Formula; Space group; Case; Functional; Remark; Result
zinc blende boron monophosphide; -; carbon substitutional on phosphorus (C_P), charge state -1, free-carrier scattering neglected; r²SCAN + T-matrix and Boltzmann transport; this method missed its lab check on dopants that give free carriers; "300 K lattice thermal conductivity at a defect density of 1E17 cm-3 473 W m-1 K-1; kL (300 K, defect conc. 1e18 cm⁻³) 471 W m-1 K-1; lattice thermal conductivity at 300 K for a defect concentration of 1 × 10¹⁹ cm⁻³ 456 W m-1 K-1; phonon thermal conductivity at 300 K and a defect density of 1 × 10²⁰ cm⁻³ 365 W m-1 K-1; phonon thermal conductivity at 300 K and a defect density of 1 × 10²¹ cm⁻³ 184 W m-1 K-1"
AlN (aluminium nitride); -; tantalum substitutional on aluminum (Ta_Al), charge q = 0, 2S = 2, n_def = 1×10²⁰ cm⁻³; HSE06 (partly with r²SCAN force constants) + T-matrix and Boltzmann transport; "the same calculation in r2SCAN missed its lab check; leaves out scattering by the defect's spin or reorientation"; "κL (⊥ c, 300 K) 102 W m-1 K-1; κph(300 K) along c 109 W m-1 K-1"
ZnInGaO4; R3m; vacancy on Ga's site, ordered model, charge -3, no free-carrier scattering, 1e20 defects/cm³; HSE06 (partly with r²SCAN force constants) + T-matrix and Boltzmann transport; "the same calculation in r2SCAN missed its lab check on dopants that give free carriers; the defect's scattering is probably a little low; the real, disordered material conducts heat much less well; a lower structure may have been missed; this charge state may not be the stable one"; "κL (⊥ c, 300 K) 19.3 W m-1 K-1; κph(300 K) along c 14.8 W m-1 K-1"
cubic BAs; F-43m; Cr on B's site, neutral, 3 unpaired electrons, 1e20 defects/cm³; PBEsol (partly with r²SCAN force constants) + T-matrix and Boltzmann transport; "the same calculation in r2SCAN missed its lab check; leaves out scattering by the defect's spin or reorientation; from a small supercell, whose images affect the defect strongly; rough, as an atom is too loosely held to be harmonic"; "κL (300 K, boundary MFP 20 nm) 15.9 W m-1 K-1; κL (300 K, boundary MFP 100 nm) 35.3 W m-1 K-1; κL (300 K, boundary MFP 1000 nm) 53.2 W m-1 K-1"
InP (indium monophosphide); -; boron substitutional on indium (B_In), uncharged defects, concentration 1×10^20 cm^-3; PBEsol (partly with r²SCAN force constants) + T-matrix and Boltzmann transport; the same calculation in r2SCAN missed its lab check; "κL (300 K, boundary MFP 20 nm) 3.30 W m-1 K-1; κL (300 K, boundary MFP 100 nm) 6.78 W m-1 K-1; κL (300 K, boundary MFP 1000 nm) 13.3 W m-1 K-1"
ZnO (zinc monoxide); -; nitrogen substitutional on oxygen (N_O), direction-averaged, defect charge -1, carrier-phonon scattering not included; r²SCAN + T-matrix and Boltzmann transport; "this method missed its lab check on dopants that give free carriers; the defect's scattering is probably a little low"; "300 K lattice thermal conductivity at a defect density of 1E17 cm-3 48.1 W m-1 K-1; kL (300 K, defect conc. 1e18 cm⁻³) 48.1 W m-1 K-1; lattice thermal conductivity at 300 K for a defect concentration of 1 × 10¹⁹ cm⁻³ 47.8 W m-1 K-1; phonon thermal conductivity at 300 K and a defect density of 1 × 10²⁰ cm⁻³ 45.3 W m-1 K-1; phonon thermal conductivity at 300 K and a defect density of 1 × 10²¹ cm⁻³ 33.0 W m-1 K-1"
InAs (indium monoarsenide); -; tin substitutional on arsenic (Sn_As), defect charge -1, concentration 1e20 cm⁻³, carrier-phonon scattering not included; r²SCAN + T-matrix and Boltzmann transport; "this method missed its lab check on dopants that give free carriers; the defect's scattering is probably a little low; the host's gap nearly or wholly closes in this functional"; lattice thermal conductivity at 300 K with defect scattering from force-constant changes only 18.6 W m-1 K-1
beta-trisilicon tetranitride; -; antimony substitutional on silicon (Sb_Si), 1×10²⁰ cm⁻³ defects in the -1 charge state, Sb displaced on relaxation into an interstitial–vacancy-like pair, without phonon–carrier scattering; HSE06 (partly with r²SCAN force constants) + T-matrix and Boltzmann transport; "the same calculation in r2SCAN missed its lab check on dopants that give free carriers; the defect's scattering is probably a little low; this method makes the pure crystal's conductivity far too high"; "κL (⊥ c, 300 K) 51.2 W m-1 K-1; κph(300 K) along c 89.6 W m-1 K-1"
zinc-blende GeSi; F-43m; Mn on Si's site, ordered model, neutral, 3 unpaired electrons; HSE06 (partly with r²SCAN force constants) + T-matrix and Boltzmann transport; "the same calculation in r2SCAN missed its lab check; leaves out scattering by the defect's spin or reorientation; rough, as its electronic state depends on the k-points; the real, disordered material conducts heat much less well"; "300 K lattice thermal conductivity at a defect density of 1E17 cm-3 130 W m-1 K-1; kL (300 K, defect conc. 1e18 cm⁻³) 113 W m-1 K-1; lattice thermal conductivity at 300 K for a defect concentration of 1 × 10¹⁹ cm⁻³ 75.0 W m-1 K-1; phonon thermal conductivity at 300 K and a defect density of 1 × 10²⁰ cm⁻³ 30.8 W m-1 K-1"
monoclinic gallia; -; platinum substitutional on gallium (Pt_Ga), Ga_oct site, charge state +1, scattering by free carriers not included, isotropic average; HSE06 (partly with r²SCAN force constants) + T-matrix and Boltzmann transport; "the same calculation in r2SCAN missed its lab check on dopants that give free carriers; the defect's scattering is probably a little low"; "300 K lattice thermal conductivity at a defect density of 1E17 cm-3 16.2 W m-1 K-1; kL (300 K, defect conc. 1e18 cm⁻³) 16.2 W m-1 K-1; lattice thermal conductivity at 300 K for a defect concentration of 1 × 10¹⁹ cm⁻³ 16.1 W m-1 K-1; phonon thermal conductivity at 300 K and a defect density of 1 × 10²⁰ cm⁻³ 14.7 W m-1 K-1; phonon thermal conductivity at 300 K and a defect density of 1 × 10²¹ cm⁻³ 9.41 W m-1 K-1"
diamond-cubic Ge; Fd-3m; Zr on Ge's site, neutral, Zr relaxed off the site; HSE06 (partly with r²SCAN force constants) + T-matrix and Boltzmann transport; "the same calculation in r2SCAN missed its lab check; from a small supercell, whose images affect the defect strongly"; "300 K lattice thermal conductivity at a defect density of 1E17 cm-3 66.3 W m-1 K-1; kL (300 K, defect conc. 1e18 cm⁻³) 64.7 W m-1 K-1; lattice thermal conductivity at 300 K for a defect concentration of 1 × 10¹⁹ cm⁻³ 55.0 W m-1 K-1; phonon thermal conductivity at 300 K and a defect density of 1 × 10²⁰ cm⁻³ 30.9 W m-1 K-1; phonon thermal conductivity at 300 K and a defect density of 1 × 10²¹ cm⁻³ 10.9 W m-1 K-1"
3C-carborundum; F-43m, cubic; potassium substitutional on carbon (K_C), charge state +3, free-carrier scattering neglected; r²SCAN + T-matrix and Boltzmann transport; "this method missed its lab check on dopants that give free carriers; the defect's scattering is probably a little low; may not be converged in the phonon mesh; rough, as it's largely extrapolated to long waves"; phonon thermal conductivity at 300 K and a defect density of 1 × 10²¹ cm⁻³ 72.0 W m-1 K-1
cubic diamond (carbon); -; selenium at a substitutional site (Se_C), defect charge +2, concentration 1e20 cm⁻³, carrier-phonon scattering not included; PBEsol (partly with r²SCAN force constants) + T-matrix and Boltzmann transport; "the same calculation in r2SCAN missed its lab check on dopants that give free carriers; from a small supercell, whose images affect the defect strongly"; "κL (300 K, boundary MFP 20 nm) 65.0 W m-1 K-1; κL (300 K, boundary MFP 100 nm) 176 W m-1 K-1; κL (300 K, boundary MFP 1000 nm) 330 W m-1 K-1"
diamond cubic Si; Fd-3m; Ir on Si's site, neutral, 1 unpaired electron, 1e20 defects/cm³; PBEsol (partly with r²SCAN force constants) + T-matrix and Boltzmann transport; "the same calculation in r2SCAN missed its lab check; leaves out scattering by the defect's spin or reorientation; rough, as its electronic state depends on the k-points"; "κL (300 K, defect mass perturbation only) 51.0 W m-1 K-1; lattice thermal conductivity at 300 K with defect scattering from force-constant changes only 60.4 W m-1 K-1"
bromellite (beryllium monoxide); -; boron substitutional on beryllium (B_Be), direction-averaged, q = +1, n_def = 1e20 cm⁻³, carrier-phonon scattering not included; r²SCAN + T-matrix and Boltzmann transport; "this method missed its lab check on dopants that give free carriers; the defect's scattering is probably a little low"; "κL (300 K, boundary MFP 20 nm) 48.4 W m-1 K-1; κL (300 K, boundary MFP 100 nm) 118 W m-1 K-1; κL (300 K, boundary MFP 1000 nm) 205 W m-1 K-1"
GaAs (gallium monoarsenide); -; oxygen substitutional on arsenic (O_As), defect charge -1, O in a relaxed off-site position, scattering by free carriers excluded; r²SCAN + T-matrix and Boltzmann transport; "this method missed its lab check on dopants that give free carriers; the defect's scattering is probably a little low; rough, as a distortion around the defect is nearly unstable"; "300 K lattice thermal conductivity at a defect density of 1E17 cm-3 42.3 W m-1 K-1; kL (300 K, defect conc. 1e18 cm⁻³) 40.5 W m-1 K-1; lattice thermal conductivity at 300 K for a defect concentration of 1 × 10¹⁹ cm⁻³ 31.7 W m-1 K-1; phonon thermal conductivity at 300 K and a defect density of 1 × 10²⁰ cm⁻³ 14.4 W m-1 K-1; phonon thermal conductivity at 300 K and a defect density of 1 × 10²¹ cm⁻³ 3.88 W m-1 K-1"